Crystal	Space group	Theory	Average volume per atom [Å^3/atom]
hexagonal antiperovskite Ba3SbN	P63/mmc	r2SCAN+rVV10	32.5